LaPt3Si (P4mm): calculated and measured properties

Debye temperature. Experiment gives 255 K (calorimetric, specific heat). Calculations give 261 K with r2SCAN.